Calculated properties

compound  space group  case  functional  theoretical band gap Eg [eV]
rhombohedral Ga₃AlP₄  R3m  P = 6 GPa  vdW-DF-cx  1.32